Computed values

Formula	Space group	Functional	Electronic DOS in a window of about ±0.4 eV centered on the Fermi energy [states/eV per atom]
W2MoGe2Si4	I4mm	r2SCAN+SOC	0.137